We ran GGA-PBEsol on HfTi<sub>2</sub> intermetallic (P6/mmm) and found that its net magnetization is 0.00 μ_B/atom.

We ran r2SCAN+rVV10 on titanium tin oxide (TiSnO<sub>4</sub>) (I4<sub>1</sub>md) and found that its density is 5.70 g/cc, its energy relative to competing phases is 46 meV atom⁻¹ and its atomisation energy per atom is 5.92 eV per atom.